With r2SCAN meta-GGA, we obtain for Rb₂SrSn₂S₄ (space group C2/m, No. 12) (under biaxial strain of +1% in the (001) plane) (remark: doubtful) a hole effective mass (harmonic mean over directions) of 0.590 m₀. Calculations on CsAgCdS₂ (space group I4̄m2, No. 119) with mTASK (remark: doubtful) yield a hole effective mass (harmonic mean over directions) of 1.083 m₀. With v2-sregTM, we obtain for ordered Ti₀.₅Zr₀.₅O₂ (space group C2/m, No. 12) (+1.5% axial strain in the [001] direction) a hole effective mass (harmonic mean over directions) of 2.415 m₀. Calculations on Sc₂GaAlN₄ (space group P4mm, No. 99) with r2SCAN meta-GGA yield a hole effective mass (harmonic mean over directions) of 0.389 m₀. With DFT (PBEsol), we obtain for BiPb₂TaO₆ (space group I4/m, No. 87) a hole effective mass (harmonic mean over directions) of 0.445 m₀. With DFT (PBEsol), we obtain for lead hafnate (space group P6₃/mmc, No. 194) (remark: doubtful) a hole effective mass (harmonic mean over directions) of 0.622 m₀. Calculations on krypton (space group P6₃/mmc, No. 194) with SCAN (remark: doubtful) yield a hole effective mass (harmonic mean over directions) of 3.300 m₀. Calculations on C6H18N8O6Se2 (space group P-1) with rVV10 (remark: doubtful) yield a hole effective mass (harmonic mean over directions) of 8.694 m₀.